Crystal & Space group & System & Method & Remark & ⁴⁵Sc isotropic hfc constant [MHz] & b(⁴⁵Sc) (where A$_{∥}$ = a + 2b) [MHz] \\
\hline
wurtzite gallium nitride & P6$_{3}$mc & $\mathrm{Ca_{Ga}}$-$\mathrm{Sc_{Ga}}$ pair, charge +1, spin 1, about Cs symmetry, nucleus: Sc with 4 N at 2.02 to 2.08 Å, part of the defect, 4.84 Å from the atom with the most spin & HSE06 & transition-metal guests' couplings missed their lab check & -0.19 & -0.09 \\